First-principles data

PdS (space group P42/mmc), (101) surface, 6.0 Å film by LDA (remark: doubtful: it includes the strain energy of another functional's geometry) -> γ_surf 0.76 J/m2